Computed values

PBEsol ΔSCF on r2SCAN+rVV10 geometries run on clean Rh(111) surface, surface Rh atom (bonded to 9 Rh, and to O of the adsorbate; 0.1 Å above the adsorbate-free surface's top heavy atom; one of 3 alike) beside adsorbed atomic O, surface concentration Γ = 1.01 nm⁻² finished: core-level Rh 3d5/2 binding energy (from the Fermi level, calibrated to one measured line) = 307.08 eV, core-level Rh 3d5/2 binding-energy shift (relative to the substrate's own line) = -0.14 eV